Simulation summary

| crystal | system | theory | remark | gallium-69 contact hyperfine constant [MHz] | anisotropic part (A∥ − a_iso)/2 of the ⁶⁹Ga hyperfine interaction [MHz] |
|---|---|---|---|---|---|
| gallium nitride (GaN) | S_N-V_Ga complex, charge +1, spin 3/2, about C3v symmetry, nucleus: Ga with 4 N at 1.94 to 1.98 Å, 4.95 Å from the atom with the most spin | r²SCAN on HSE06 geometries | the ground state is unsure; the isotropic part lacks core polarization; in a test radical the isotropic part was over 25% off the all-electron value | -3.00 | 0.18 |
| monoclinic gallium oxide | Rh_Ga, charge +1, spin 1/2, on the Ga site with 6 O at a mean 2.00 Å, about Cs symmetry, nucleus: Ga with 6 O at 1.92 to 2.10 Å, 3.08 Å from the atom with the most spin, mean of 2 alike | PBEsol on HSE06 geometries | the isotropic part lacks core polarization | -11.2 | 0.40 |
| gallium arsenide (GaAs) | Ga_As-V_As complex, charge 0, spin 1/2, about C1 symmetry, nucleus: Ga with 3 As at 2.47 to 2.50 Å and 1 Ga at 2.58 Å, 2.58 Å from the atom with the most spin | PBEsol on HSE06 geometries | the isotropic part lacks core polarization | 386 | 24.5 |